First-principles data

gaseous CHF2CHF, name: 1,2,2-trifluoroethyl radical
functional: B2GP-PLYP-D3(BJ)//ωB97X-D3(BJ)
adiabatic ionization energy: 9.28 eV

gaseous C2F5CH=CH2, name: 3,3,4,4,4-pentafluoro-1-butene
functional: r2SCAN-D4//ωB97X-D3(BJ)
adiabatic ionization energy: 10.57 eV